HSE06 run on Fe4Sb4SeS3 (P1) finished: alloy formation enthalpy from the P21/c parent compounds FeSbSe and FeSbS = 7.862 meV per atom